r2SCAN meta-GGA predicts that Ir2ZnSi [P4/mmm] has a unscreened plasma energy of free electrons of 6.12 eV, a least unscreened plasma energy over polarisations of 5.87 eV, a lowest plasmon of 20.88 eV, a sunlight absorbed by an opaque piece of 43 %, a daylight through a 10 nm film of 33 % and a width of hyperbolic range of 0.00 eV. r2SCAN meta-GGA gives YPt3Zn2 [P6/mmm, hexagonal] an electrons per atom (filled shells, Y 4d) of 2.0, a band centre from the Fermi level (filled shells, Y 4d) of -3.01 eV, an electrons per atom (filled shells, Pt 5d) of 9.2, a band centre from the Fermi level (filled shells, Pt 5d) of -3.54 eV, an electrons per atom (filled shells, Zn 3d) of 10 and a band centre from the Fermi level (filled shells, Zn 3d) of -7.53 eV. r2SCAN meta-GGA gives InSn3 [I4/mmm, tetragonal] a resistivity times mean free path along worst axis of 7.60 ×10⁻¹⁶ Ω m². r2SCAN meta-GGA gives La2AgSn2 [C2/m, monoclinic] an electrons per atom (filled shells, Sn 5s) of 1.4, a band centre from the Fermi level (filled shells, Sn 5s) of -7.56 eV, an electrons per atom (filled shells, Sn 5p) of 3.0 and a band centre from the Fermi level (filled shells, Sn 5p) of -2.23 eV. r2SCAN shifted to the HSE06 gap + spin-orbit coupling gives ordered BiIn0.5Ga0.5O3 [P2_1/c, monoclinic] an onset of direct absorption at 1 per μm of 3.55 eV, a computed onset above band gap of 0.07 eV, an onset of direct absorption at 10 per μm of 3.67 eV, a direct absorption at 589 nm of 0.00 per μm and an efficiency of an ideal solar cell 0.5 μm thick by direct absorption of 1.0 %. r2SCAN+rVV10 gives Rb2KLiBr4 [Imma] an electron mass (along a) of 0.39 m_e, an electron mass (along c) of 0.40 m_e and an electron mass (along b) of 0.40 m_e. HSE06 hybrid DFT predicts that K6PdAs2 [R-3m, rhombohedral] has a computed band gap of 0.45 eV. r2SCAN meta-GGA predicts that YMn4Ga4Al4 [I4/mmm, tetragonal] has a reflectance (450 nm) of 48 %, a reflectance (550 nm) of 47 %, a reflectance (633 nm) of 48 % and a reflectance (650 nm) of 49 %. r2SCAN meta-GGA gives BaCu(TeO3)2 [C2/c, monoclinic] a nearest neighbours (Te–O) of 1.84 Å, a nearest neighbours (Cu–O) of 1.92 Å and a nearest neighbours (Ba–O) of 2.74 Å. r2SCAN + spin-orbit coupling predicts that CoPd3Cu2 [P4/mmm, tetragonal] has an orbital moments (spins along c, Co) of 0.111 μB and an orbital moments (spins along a, Co) of 0.089 μB. r2SCAN meta-GGA predicts that Sc2Cr4Ge3C3 [C2/c, monoclinic] has a mean Bader charge (Sc) of 1.63 e, a mean Bader charge (Cr) of 1.06 e, a mean Bader charge (Ge) of -0.80 e and a mean Bader charge (C) of -1.70 e. r2SCAN meta-GGA predicts that Ba2ZnH6 [Fm-3m, cubic] has an electrons per atom (filled shells, Ba 5p) of 6.0, a band centre from the valence band top (filled shells, Ba 5p) of -12.88 eV, an electrons per atom (filled shells, Zn 3d) of 10, a band centre from the valence band top (filled shells, Zn 3d) of -6.44 eV, an electrons per atom (filled shells, H 1s) of 1.6 and a band centre from the valence band top (filled shells, H 1s) of -2.77 eV.